[r2SCAN+rVV10//rev-vdW-DF2] reaction Pt(CH3)2(cod)(g) → Pt(s) + 11/2 C(s) + 9/2 CH4(g), cod: 1,5-cyclooctadiene (remark: this method missed its lab check, putting depositions too far uphill): electronic energy change of the reaction, ΔE = -4.66 eV, free energy of reaction, ΔGr, at 200 °C and a partial pressure of 1 bar for each gas = -7.12 eV, free energy of reaction, ΔGr, at 300 °C and a partial pressure of 1 bar for each gas = -7.57 eV, free energy of reaction, ΔGr, at 400 °C and a partial pressure of 1 bar for each gas = -8.02 eV
[r2SCAN on r2SCAN+rVV10 geometries] amorphous SnO2, one N2 molecule, at one cell's lowest site, centred 2.13 Å from the nearest atom of the undisturbed glass, closest contact N to Sn 2.26 Å (remark: not checked against measurements; a learned potential made the glass; for the intact gas, which may also react with the glass): solution energy (relative to the free gas, negative if bound) = 2.35 eV
[rev-vdW-DF2] amorphous InGaZnO4 with 6.9 OH per nm², band of the rock of CH3 bonded to C (mixed with the C-C stretch of CH3 bonded to C; the highest in wavenumber of 3 such; one mode per cell) at the reacting site before the step O-SiH2(NHtBu)* + H2O → O-SiH2(OH)* + tBuNH2 (earlier: SiH2(NHtBu)2 binds at O-H and loses NHtBu as tBuNH2), 1.2 nm² cell (remark: not checked against measurements; one small patch, and a learned potential made the glass): per-cell infrared absorption intensity for light polarized normal to the surface = 0.1 km/mol
[r2SCAN+rVV10] Ga DB backed by three N atoms near the interface of SiO2 with the polar faces of GaN, 0.7 Å into the GaN from interface 1, the Ga face, (0001), of GaN against SiO2, total charge 0, reaction: Ga• + HCl → Ga-Cl + H (remark: one path at one site in one model; the released atom ends up bonded, not free; an end point may not be fully relaxed; the path dips below its start; not checked against measurements): EIS relative to neutral DB + HCl(g) = 0.14 eV
[rev-vdW-DF2] (CH3)2NNH2* dissociation to CH3N(CH2)NH2* + H* on NH/Rh(111) with 7.9 NH species/nm², slab area 1.01 × 10⁻¹⁴ cm² per cell (remark: this method missed its lab check on clean surfaces' barriers; the barrier may be too high, as the path starts above the reactants' lowest state): activation energy from the adsorbed reactant = 1.33 eV, apparent activation barrier, referenced to the gas-phase reactant = 0.68 eV
[hybrid DFT (HSE06)] cubic yttrium oxide, oxygen-site nitrogen next to hydrogen in an interstitial position (N(O)–H(i)), charge +1, spin 1/2, about C1 symmetry, nucleus: O with 4 Y at 2.17 to 2.35 Å, 4.6 Å from the atom with the most spin (remark: this charge is never the stable one): a_iso(¹⁷O) = -2.32 MHz, uniaxial hyperfine constant b of the oxygen-17 nucleus (A∥ = a + 2b) = -2.06 MHz, ¹⁷O quadrupolar coupling constant CQ = -0.76 MHz, η_EFG = 0.71, local spin population from Voronoi analysis = 0.011 electrons, p-orbital spin population in the atom's PAW sphere = 0.010 electrons
[r2SCAN on HSE06 geometries] 4H-SiC in P63mc, C on Si's site next to Mg on Si's site, 4H polytype, charge -1, spin 1/2, on the quasi-cubic site of Si and the quasi-cubic site of Si, about C1 symmetry, nucleus: C with 1 C at 1.67 Å and 3 Si at 1.92 to 1.94 Å, 2.5 Å from the atom with the most spin (remark: in a test radical the isotropic part was over 25% off the all-electron value): ¹³C isotropic hyperfine parameter a_iso = 43.7 MHz, anisotropic ¹³C HFC A_aniso (A∥ = A_iso + 2A_aniso) = 8.08 MHz
[r2SCAN with HSE06 band edges + a polaron self-interaction correction] α-quartz GeO2, Gd on Ge's site (remark: such peaks were too low in GaN; this method missed its lab check on levels): peak photon energy emitted if electron capture by the 0 charge state is radiative = 1.85 eV
[a collision-limit estimate on ωB97M(2)//PBE0-D3(BJ)] the gas-phase reaction Ir(iPr-amd)(CO)2 → Ir(iPr-amd)(CO) + CO, iPr-amd: N,N'-diisopropylacetamidinato (remark: not checked against measurements): upper bound on log10(k∞/s⁻¹) at 400 °C = -3.5
[r2SCAN ΔSCF on r2SCAN+rVV10 geometries] α-cristobalite SiO2(101) with 4.9 Q³ silanols/nm², O atom (in a molecule with no bond to the surface; bonded to H and C; accepting an H bond from O, donating an H bond to O; one of 2 alike) of intact adsorbed ethylene glycol, surface coverage 0.61 nm⁻² (remark: its lab check passed, but had no case like this): BE(O 1s) relative to E_vac of the surface prior to adsorption (single-line experimental calibration) = 539.03 eV, ΔEB(O 1s) relative to the substrate line = 1.06 eV, O 1s BE shift from the substrate line (initial-state part only) = 0.56 eV, final-state term of ΔEB(O 1s) relative to the substrate peak = 0.50 eV
[ωB97M-V/SMD//B3LYP-D4] Si–N bond cleavage in Si(NH2)2(OH)-N(SiH3)2 (a silicon nitride cluster model) by HF2⁻ with NH4⁺ in aqueous solution, associative route in 1 M pre-associated etchant with 3 extra explicit solvent waters, an alternative to the lowest-lying route located (remark: this method missed its lab check; ωB97M-V's Si-N barriers are far below those from measured etch rates): Gibbs free energy of activation ΔG‡ at 25 °C for the greatest climb from the reactants or any previously reached minimum = 97.3 kJ mol⁻¹
[hybrid DFT (HSE06)] O vacancy with added H and OH near the interface of nitrided SiO2 on the polar faces of 4H-SiC, 0.9 Å from interface 1 on the nitrided amorphous SiO2 side, Si face (0001) of 4H-SiC (remark: one site in one model; its rebonding leaves an atom further out short of a bond; the defect moves or rebonds away from this site; this method missed its lab check): a_iso (29Si, atom with the most spin, q = +1) = -587.7 MHz
[RPBE] O diffusion along the coherent interface of Ir(111) with Ru(0001), 1:1 lattice match, 0° rotation, strains of 0.5% and 0.5% in Ru (remark: the same calculation in r2SCAN missed its lab check; an idealized interface): substitutional oxygen energy relative to the most stable oxygen state there = 0.00 eV, ΔE(O_i) relative to the most stable O state there = 0.38 eV
[RPBE] GaN (gallium nitride) in No. 186, ordered B-for-Ga substitution (1 per 8 Ga sites), wurtzite, charge-neutral Ga7BN8 supercell, space group P3m1, uniaxial tension along [0001], other stress components relaxed (remark: not checked against measurements; earlier instabilities weren't tested; the crystal gives way abruptly): theoretical tensile strength, taken at the first true-stress peak = 21.4 GPa, critical engineering strain εc at peak tensile stress = 8.1 %
[r2SCAN+rVV10] EtSH adsorbed on fluorinated anatase TiO2(001), with 4.7 terminal F per nm², molecular adsorption, coverage 0.78 nm⁻² (remark: the real surface's reconstruction is left out): energy cost of deforming the surface to its adsorbed geometry = 0.65 eV, E(adsorbate in adsorbed geometry) − E(relaxed free adsorbate) = 0.03 eV, interaction energy of the deformed adsorbate and surface = -1.65 eV, nonlocal dispersion component of E_ads = -0.34 eV
[rev-vdW-DF2] bilayer of GaSe-type GaInSe2 (Se-In-Ga-Se from the bottom) on GaSe-type GaInSe2 (Se-Ga-In-Se from the bottom) in AbbA CbbC stacking, bottom-up stacking notation, uppercase anions (remark: not checked against measurements): rigid-layer shear (C) mode frequency = 13.0 cm⁻¹, rigid-layer LBM frequency = 23.0 cm⁻¹
[r2SCAN+rVV10] clean Mo(110) surface, band of the bend of CH bonded to two C and O (mixed with the C-C stretch of CH3 bonded to C; the lower in wavenumber of 2 such; one mode per cell) at the reacting site after the step AlMe2(OiPr) → AlMe(OiPr)* + Me*, computational cell 1.1 nm² in area (remark: not checked against measurements; the product may have lower forms): per-cell infrared absorption intensity for light polarized normal to the surface = 0.3 km/mol
[DLPNO-CCSD(T)/CBS//B3LYP-D4 plus ωB97M-V/SMD solvation with no outer waters] [Zr(OH)4(H2O)2](aq) + C4H6O4 ⇌ [Zr(C4H4O4)(OH)2(H2O)2](aq) + 2 H2O, ligand, in any protonation state: succinate (remark: not checked against measurements, and ωB97M-V/SMD's mean absolute error on binding constants is 9.3 log units): log10(Keq) at T = 25 °C = 7.3
[optB88-vdW//rev-vdW-DF2] SiH2I adsorbed on Ru/Si-terminated CsCl-type RuSi(110) precovered with 2.1 tmm per nm², 0.97 nm² cell, tmm: trimethylenemethane (remark: the same calculation in rev-vdW-DF2 missed its lab check on clean surfaces): ΔE_form with SiH4, HI and H2 gases as the energy reference = -2.46 eV, change in adsorption energy relative to the clean surface (positive = weaker binding) = -0.20 eV
[HISS] interstitial Ga near the interface of amorphous Al2O3 on amorphous InGaZn4O7, 0.2 Å into the amorphous Al2O3 from interface 1, bonded to 4 O at charge +3, bonded to 3 O + 2 Zn at charge +1 (remark: one site in one model; includes a wider rearrangement of the stack; the defect moves or rebonds away from this site; not converged with the cell's size; its depth differs with its charge; the same calculation in HSE06 missed its lab check): U_eff (q = +2) = -1.16 eV
[r2SCAN+rVV10] EtSH adsorbed on AlN(10-10), with one NH2 on each top Al and one H on each top N, molecular adsorption, coverage 1.08 nm⁻²: energy cost of deforming the surface to its adsorbed geometry = 0.02 eV, E(adsorbate in adsorbed geometry) − E(relaxed free adsorbate) = 0.01 eV, interaction energy of the deformed adsorbate and surface = -0.50 eV, nonlocal dispersion component of E_ads = -0.24 eV
[DFT (PBEsol)] otherwise H-covered Si(111), band of the antisymmetric deformation of SiH3 bonded to Si (4 modes per cell) at the reacting site after the step Si2H6(g) → SiH3* + SiH3* (at two neighbouring top atoms (bare Si and bare Si)), 1.2 nm² cell (remark: the product may have lower forms): intensity-weighted band centre (harmonic) = 880 cm⁻¹
[DFT (r2SCAN)] amorphous In-Ga-Zn oxide (In:Ga:Zn = 5:1:3), O atom (bonded to 3 In and 1 Zn; 3.05 Å from the defect) at interstitial H (charge -1; as a hydroxyl; nearest metals Zn at 2.4 Å, Zn at 2.5 Å, In at 2.7 Å, In at 3.0 Å and Zn at 3.1 Å) (remark: not checked against measurements; a learned potential made the glass; it may ionize in a larger cell; metals trap two of the electrons, and in HSE06 such forms are almost never as stable as charge +1; without the cell's charged background, about 0.2 eV higher per unit of positive charge; with the core hole its sign may differ): initial-state contribution to the O 1s binding energy shift from the average over O atoms in the defect-free film = -0.37 eV, O 1s binding energy shift in the initial-state approximation, relative to the same atom without the defect = -0.26 eV
[harmonic transition-state theory on r2SCAN+rVV10//rev-vdW-DF2] reaction ZrCp2Cl2* + AlCl3* → ZrCp2Cl* + AlCl4* on Al-terminated D023-ZrAl3(110) (remark: the same calculation in rev-vdW-DF2 missed its lab check on barriers; a lower minimum lies just before the saddle; only an estimate, as no saddle converged; further bonds break past the saddle): 200 °C forward rate constant per site at unit coverages, log10(k/s⁻¹) = 7.8, 300 °C forward rate constant per site at unit coverages, log10(k/s⁻¹) = 8.6, 400 °C forward rate constant per site at unit coverages, log10(k/s⁻¹) = 9.1
[DD-PBE0] O interstitial in an amorphous In-Zn mixed oxide (In:Zn = 1:3 by moles of metal), where, in charge state 0, a peroxide bond joins an O lying 1.98 and 2.00 Å from two Zn atoms to an O lying 1.99 Å from Zn and 2.14 Å from In (remark: a learned potential made the glass; not checked against measurements, and a related check on crystals missed; a single hole may be bound too weakly; one site in one model; includes a lasting rearrangement of the glass): (0/1-) CTL below the CBM = 0.32 eV, (1-/2-) CTL below the CBM = 1.39 eV, acceptor ionization energy (0/1-) = 2.53 eV, (1-/2-) CTL above the VBM = 1.46 eV
[RPBE-D3//r2SCAN+rVV10] acetylacetone (enol) adsorbed on bare tetragonal SrTiO3(001), SrO-ended, coverage 0.83 per nm², reacted: split into C5H7O2 (on Sr) and H (on O), 1 O-H bond opened (remark: the real surface's reconstruction is left out; other products may be lower): reactive adsorption energy relative to the gas-phase molecule (negative = exothermic) = -2.27 eV
[LC-ωPBE-D3(BJ)/SMD//B3LYP-D4] the aqueous cleavage of the Si-Ge bond of Si(OH)3-Ge(GeH3)3 (a cluster model of SiGe) by HF, 3 further explicit waters, etchant at 1 mol/L, associative path (remark: this method missed its lab check): ΔGPC relative to isolated reactants (T = 25 °C) = -80.8 kJ mol⁻¹
[DFT (r2SCAN)] Re (rhenium) in No. 194, vacancy-assisted niobium migration, substitutional on the Re site, paired with V_Re: QTAIM charge of Nb in the ground-state configuration = 1.12 e, m_Nb, lowest-energy state = 0 μ_B, ground-state relaxation volume = -1.5 Å3, d_min(Nb-Re) in the lowest-energy configuration = 2.71 Å
[HSE06 ΔSCF on r2SCAN+rVV10 geometries] C-type (bixbyite) In2O3(111) without adsorbates, surface In atom (bonded to 5 O, and to N of the adsorbate; 1.0 Å below the adsorbate-free surface's top heavy atom; one of 2 alike) beside intact adsorbed HfCp(NMe2)3, surface coverage 0.56 nm⁻² (remark: its lab check passed, but had no case like this; at best metastable, as a reacted form is lower): ΔEB(In 3d5/2) relative to the substrate line = 0.10 eV
[HSE06 ΔSCF on r2SCAN+rVV10 geometries] adsorbate-free (100) surface of Si0.5Ge0.5 with p(2×2)-ordered tilted dimers, Si atom (bonded to 3 H and N; one of 3 alike) of intact adsorbed trisilylamine, surface coverage 0.82 nm⁻² (remark: not checked against measurements; one random arrangement of the alloy; at best metastable, as a reacted form is lower): Si 2p3/2 XPS chemical shift vs. the Si atom bonded to 3 H and N in the free SiH3(NSi2H6) molecule = -0.51 eV
[hybrid DFT (HSE06)] monoclinic hafnium oxide, hafnium-site titanium next to an oxygen interstitial (Ti(Hf)–O(i)), charge +1, spin 1/2, about C1 symmetry, nucleus: O with 3 Hf at 2.04 to 2.13 Å and 1 O at 2.33 Å, 2.33 Å from the atom with the most spin: p-orbital spin population in the atom's PAW sphere = 0.074 electrons
[transition-state theory on rev-vdW-DF2//r2SCAN+rVV10] clean wurtzite ZnO(10-10) surface, reaction AlMe3 → AlMe2* + Me* (dissociative adsorption), slab model with a 1.34 nm² lateral cell (remark: r2SCAN+rVV10 missed its lab check on barriers): log₁₀ of the first-order rate constant for reaction from the adsorbed state, in s⁻¹, at 100 °C = -3.4, log₁₀ of the first-order rate constant for reaction from the adsorbed state, in s⁻¹, at 200 °C = 0.1, log₁₀ of the first-order rate constant for reaction from the adsorbed state, in s⁻¹, at 300 °C = 2.4, log₁₀ of the first-order rate constant for reaction from the adsorbed state, in s⁻¹, at 400 °C = 4.0